* BeZn3Te2S2 (space group C2): MACE-MPA-0 (machine-learned potential) bulk modulus 57 GPa